DFT results

formula, space group, case, method, remark, result
Co, P63/mmc, "randomly placed Si atoms on Co sites, c = 6.2/100 per lattice site, FM starting guess", DFT-PBEsol, -, density of states at the Fermi level 0.87 states/(eV atom)
IrAl, Pm-3m, "randomly placed Cu atoms on Al sites, concentration 24% on the aluminum sublattice, 11.8 per 100 sites overall", DFT-PBEsol, -, density of states at the Fermi level 0.32 states/(eV atom)
CuAl2, I4/mcm, "free-standing 1.72 nm diameter [001] nanowire, 78 atoms per unit cell, composition Al52Cu26", RPBE on rescaled r2SCAN geometries, -, density of states at the Fermi level 0.440 states/(eV atom)
MoP, P-6m2, "free-standing 0.83 nm diameter [2-1-10] nanowire, 12 atoms per unit cell, composition Mo6P6", DFT-r2SCAN, "magnetic here, unlike the bulk, perhaps spuriously; functionals differ widely on its moments", density of states at the Fermi level 0.491 states/(eV atom)
NiAl, Pm-3m, "randomly placed interstitial O atoms, c = 11.8/100 per lattice site", LDA on PBEsol geometries, -, density of states at the Fermi level 0.37 states/(eV atom)
TiSi2, Fddd, "randomly placed Ge atoms on Si sites, concentration 18% on the silicon sublattice, 11.9 per 100 sites overall", LDA on PBEsol geometries, -, density of states at the Fermi level 0.39 states/(eV atom)
RuSi, Pm-3m, "free-standing 0.93 nm diameter [100] nanowire, 16 atoms per repeat, as Ru8Si8", RPBE on rescaled r2SCAN geometries, "functionals differ widely on its moments; its moments gain little, and may vanish with more k-points", density of states at the Fermi level 0.802 states/(eV atom)
CoSi, P213, "antisite disorder, long-range order parameter 0.50, where 1 is ordered and 0 random, begun with parallel moments", DFT-PBEsol, "the lattice partly rebuilt itself on relaxing; a cell changed shape, which a film might not allow; not fully relaxed", density of states at the Fermi level 0.56 states/(eV atom); energy above the perfect crystal 0.314 eV/atom
Pd2Si, P-62m, "randomly placed Si atoms on Pd sites, concentration 5% on the palladium sublattice, 3.2 per 100 sites overall", DFT-PBEsol, "a cell changed shape, which a film might not allow", density of states at the Fermi level 0.19 states/(eV atom)
MoSi2, I4/mmm, "free-standing 0.59 nm thick (101) film, slab of 6 atomic layers cleaved to leave Si 0.99 Å above the underlying Mo plane on each face, upper face carrying an ordered array of 7.4 Cl adatoms per nm²", PBEsol on rescaled r2SCAN geometries, -, density of states at the Fermi level (per atom of the conductor) 0.314 states/(eV atom)
NbSi2, P6222, "free-standing 0.44 nm thick (0001) film, number of atomic layers N = 2", PBEsol + non-self-consistent spin-orbit coupling on rescaled r2SCAN geometries, -, density of states at the Fermi level 0.557 states/(eV atom)
Cu, Fm-3m, "free-standing 3.1 nm thick (111) film, 15 layers of atoms, upper face decorated with ordered fluorine adatoms at an areal density of 9 nm⁻²", DFT-r2SCAN, -, density of states at the Fermi level (per atom of the conductor) 0.289 states/(eV atom)
Rh2Si, Pnma, "randomly placed Rh vacancies, 6.2 per 100 lattice sites, or 9% of the Rh sites", LDA on PBEsol geometries, the perfect host distorts too, density of states at the Fermi level 0.64 states/(eV atom)
a-NiSi, -, from a melt-quench simulation, DFT-PBEsol, a learned potential made the glass, density of states at the Fermi level 0.34 states/(eV atom); energy above the Pnma crystal 0.167 eV/atom
PtSi, Pnma, "free-standing 1.03 nm diameter [010] nanowire, 20 atoms per unit cell, composition Pt10Si10", DFT-r2SCAN, -, density of states at the Fermi level 0.401 states/(eV atom)
PtAl, P213, "free-standing 0.24 nm thick (100) film, thickness 2 atomic layers, two mixed Al/Pt surfaces, each cut 0.92 Å above the underlying Al/Pt layer", PBEsol on rescaled r2SCAN geometries, -, density of states at the Fermi level 0.447 states/(eV atom)
Mo, Im-3m, "randomly placed interstitial C atoms, c = 12.0/100 per lattice site", LDA on PBEsol geometries, -, density of states at the Fermi level 0.69 states/(eV atom)
Ta2N, P-3m1, "randomly placed C atoms on N sites, concentration 36% on the nitrogen sublattice, 12.1 per 100 sites overall", r2SCAN on PBEsol geometries, -, density of states at the Fermi level 0.36 states/(eV atom)
TaN, P-6m2, "free-standing 0.44 nm thick (11-20) film, 3 atomic layers", DFT-r2SCAN, "magnetic here, unlike the bulk, perhaps spuriously", density of states at the Fermi level 0.376 states/(eV atom)
TaSi2, P6222, "randomly placed Ta atoms on Si sites, concentration 9% on the silicon sublattice, 5.8 per 100 sites overall", LDA on PBEsol geometries, -, density of states at the Fermi level 0.37 states/(eV atom)
RuAl, Pm-3m, "randomly placed Ru atoms on Al sites, concentration 12% on the aluminum sublattice, 6.1 per 100 sites overall", LDA on PBEsol geometries, "run without spin, though such a defect may be magnetic", density of states at the Fermi level 0.91 states/(eV atom)
TiN, Fm-3m, "free-standing 0.45 nm thick (110) film, number of atomic layers N = 3", DFT-r2SCAN, -, density of states at the Fermi level 0.512 states/(eV atom)
Ru, P63/mmc, "free-standing 0.85 nm thick (0001) film, number of atomic layers N = 4", RPBE on rescaled r2SCAN geometries, -, density of states at the Fermi level 1.42 states/(eV atom)
Ni2Al3, P-3m1, "randomly placed Al atoms on Ni sites, concentration 8% on the nickel sublattice, 3.0 per 100 sites overall", LDA on PBEsol geometries, -, density of states at the Fermi level 0.24 states/(eV atom)
NbAs, I41md, "free-standing 1.25 nm diameter [100] nanowire, 24 atoms per repeat, as Nb12As12", PBEsol + non-self-consistent spin-orbit coupling on rescaled r2SCAN geometries, "partly reconstructed from the ideal cut; functionals differ widely on its moments; its moments gain little, and may vanish with more k-points", density of states at the Fermi level 0.732 states/(eV atom)
Ir, Fm-3m, "free-standing 0.95 nm thick (110) film, number of atomic layers N = 7", DFT-r2SCAN, -, density of states at the Fermi level 1.37 states/(eV atom)
CoSi2, Fm-3m, "free-standing 1.63 nm diameter [110] nanowire, 63 atoms per unit cell, composition Co21Si42", PBEsol on rescaled r2SCAN geometries, -, density of states at the Fermi level 0.414 states/(eV atom)
Al3Lu, Pm-3m, "randomly placed Lu atoms on Al sites, concentration 8% on the aluminum sublattice, 5.8 per 100 sites overall", LDA on PBEsol geometries, -, density of states at the Fermi level 0.44 states/(eV atom)
ZrN, Fm-3m, "randomly placed Zr vacancies, concentration 6% on the zirconium sublattice, 2.9 per 100 sites overall", r2SCAN on PBEsol geometries, -, density of states at the Fermi level 0.29 states/(eV atom)
TiAl, P4/mmm, "randomly placed Al vacancies, concentration 6% on the aluminum sublattice, 2.9 per 100 sites overall", DFT-PBEsol, -, density of states at the Fermi level 0.94 states/(eV atom)
Al3Sc, Pm-3m, "free-standing 0.78 nm diameter [111] nanowire, 20 atoms per unit cell, composition Al15Sc5", RPBE on rescaled r2SCAN geometries, "run without spin, though it may be magnetic", density of states at the Fermi level 0.550 states/(eV atom)
Rh, Fm-3m, "free-standing 1.1 nm thick (111) film, 5 atomic layers", DFT-r2SCAN, "magnetic here, unlike the bulk, perhaps spuriously; functionals differ widely on its moments", density of states at the Fermi level 1.37 states/(eV atom)